Computed values

- Cs2AgCuBr6 [I4/mmm], +1% biaxial strain in the (001) plane: vdW-DF-cx energy relative to the unstrained structure 1.244 meV/atom, average in-plane stress (σxx + σyy)/2 (tensile > 0) 0.643 GPa